Calculated properties

| compound | symmetry | case | theory | difference between the smallest direct and fundamental band gaps with PBEsol-1/2 applied to O 2p [eV] |
|---|---|---|---|---|
| hexagonal Au$_{3}$O$_{19}$Ta$_{7}$ | P6$_{3}$/m | shells: O 2p | PBEsol-1/2 on O 2p | 0.19 |